Simulation summary

With HSE06, we obtain for a neutral titanium self-interstitial in titanium aluminum nitride Ti$_5$Al$_2$N$_3$ (R$\bar{3}$m) (40-atom cell) a near-Fermi-level density of states (DOS, window half-width ≈ 0.4 eV) of 0.350 states/eV per atom.